HgMn3S2Te2 (Cm) by HSE06 → mean electron effective mass 0.20 m_e
La4Ca3O9 (R32) by LDA → mean electron effective mass 0.51 m_e
K2RbCsI4 (P2/m) by HSE06 → mean electron effective mass 0.35 m_e
SnCaSrO4 (Pmc21) by PBEsol+D3 → mean electron effective mass 0.36 m_e